Computed values

Task: estimate the SOGGA result for a (0001) slab of Mo2Cr (space group P-3m1) (10.6 Å thin film).
Answer: specific surface energy 3.4 J/m²

Q: What does MACE-MPA-0 (machine-learned potential) give for the (010) surface of TaNbCo2 (space group P21/m) (3.9 Å film)?
A: The specific surface energy is 2.4 J/m².